DFT results

HCl adsorbed on TiN(111), with a full layer of NH in the places of the next N (coverage 1.08 per nm², intact) was studied in r²SCAN+rVV10 (remark: an idealized termination; at best metastable, as a reacted form is lower in r2SCAN+rVV10), where its shortest donor-H-to-acceptor distance in Cl-H···N hydrogen bonds from the adsorbate equals 2.39 angstrom and its maximum change in Cl–H bond length upon adsorption equals 0.031 angstrom.
Within r²SCAN+rVV10, acetone adsorbed on amorphous SiO2 with 2.1 OSiMe3 and 2.1 OH per nm² (coverage 0.69 per nm², intact) (remark: distant slab atoms move, so it may depend on the cell's size; one small patch, and a learned potential made the glass; the surface is metastable, as it has a lower form; at best metastable, as a reacted form is lower in r2SCAN+rVV10) is found to have a shortest H-bond distance r(H···O), surface-donated of 1.65 angstrom, a largest change in d(C–C) from the free to the adsorbed molecule of -0.015 angstrom and a maximum change in C–O bond length upon adsorption of 0.013 angstrom.